Q: What does RPBE//r2SCAN+rVV10 give for the etch step (*NH)2(*O)Si(OH) + HCl(g) → (*NH)2SiCl(OH) + *OH (HCl breaking the Si-O back bond) on amorphous Si$_2$N$_2$O with surface concentrations [NH$_2$] = 1.7 nm⁻², [OH] = 3.4 nm⁻² and [NH] = 3.4 nm⁻² (Si site, starting coordination 2 O (1.62, 1.66 Å) + 2 N (1.70, 1.73 Å), rupture of the 1.66 Å bond, lateral cell area 1.18 nm²) (remark: not checked against measurements; a proton is already shared or passed in the adsorbed state; one patch of a glass that a learned potential made; one site of one small amorphous model; the surface is metastable, as it has a lower form)?
A: The reactant adsorption energy (negative if bound) is -0.35 eV.

Q: What does harmonic transition-state theory on optB88-vdW//rev-vdW-DF2 give for Ru(CH$_3$C(CH$_2$)CH$_3$)Cl(CO)$_3$(ad) → RuCl(CO)$_3$(ad) + CH$_3$C(CH$_2$)CH$_3$(ad) on RuAl(110) (Al/Ru termination) (remark: the same calculation in rev-vdW-DF2 missed its lab check on barriers; the barrier may be far too high, as the path may not begin at the reactant's lowest pose)?
A: The 300 °C reverse rate constant per site at unit coverages, log10(k/s⁻¹) is 2.8.

Task: estimate the HSE06 result for a defect pair of fluorine on the carbon site and a silicon antisite on the carbon site in 4H-SiC (4H polytype, charge 0, spin 1/2, on the quasi-cubic site of C and the quasi-cubic site of C, about C1 symmetry, nucleus: C with 4 Si at 1.86 to 1.91 Å, 4.98 Å from the atom with the most spin).
Answer: A$_{iso}$(¹³C) 31.6 MHz, axial component b of the carbon-13 hyperfine tensor (A∥ = a + 2b) 4.76 MHz, net spin within the atom's Voronoi cell 0.044 electrons, spin-up minus spin-down s occupation in the atom's PAW sphere 0.005 electrons and integrated p spin density inside the atomic PAW sphere 0.026 electrons

Task: estimate the harmonic transition-state theory on r2SCAN+rVV10//rev-vdW-DF2 result for the reaction TaBr5* → TaBr4* + Br* on Al-terminated Al3Ta(110) precovered with 3.6 CH3CH(CH2)CH3 per nm² (1.4 nm² cell) (remark: the same calculation in rev-vdW-DF2 missed its lab check on clean surfaces' barriers; the layer rearranges into a higher form than its reference, and a lower one may exist; any barrier to entering the layer is left out; may be too fast, as any rise to the separated fragments isn't counted).
Answer: log10 of the reactive sticking coefficient at 300 °C, neglecting site blocking by the layer -4.1